Computed values

orthorhombic AuCuAl (Ama2) by PET-MAD-S 1.6 (machine-learned potential) -> formation energy -0.28 eV/atom
trigonal Pb2SnS2Se (P3m1) by DFT (LDA) -> formation energy -0.55 eV/atom
V3PtGeSi3 (P4mm) by DFT-PBEsol -> formation energy -0.25 eV/atom
triclinic InB4PSb2As2 (P1) by DFT-r2SCAN -> formation energy 0.16 eV/atom
triclinic Al4TeS5 (P1) by DFT-PBEsol -> formation energy -0.92 eV/atom
TaNi2Si2 (I4/mmm) by DFT-PBEsol -> formation energy -0.58 eV/atom
orthorhombic In2Al2As3N (Amm2) by PET-OMAD-S (machine-learned potential) -> formation energy -0.25 eV/atom
rhombohedral Pb3SnS4 (R-3m) by DFT-PBEsol -> formation energy -0.54 eV/atom